First-principles data

- NaLiZnTe$_2$ in I$\bar{4}$m2, no. 119: PET-OMAD-S (machine-learned potential) (remark: without LO-TO splitting) highest phonon wavenumber at q = 0 (without LO–TO splitting) 347 1/cm
- CaMn$_2$P$_2$ in P$\bar{3}$m1, no. 164: N12 density of states within about 0.2 eV of the Fermi energy 0.813 states/eV per atom, spin polarization P close to the Fermi level -12.70 %, largest local magnetic moment (spin contribution) 1.419 Bohr magnetons
- Ti3W in Immm: rev-vdW-DF2 theoretical VBM–CBM gap 0.00 eV
- Si$_4$Ge$_7$C$_5$ in Pm, no. 6: PET-OMat-S (machine-learned potential) (remark: without LO-TO splitting) highest phonon wavenumber at q = 0 (without LO–TO splitting) 943 1/cm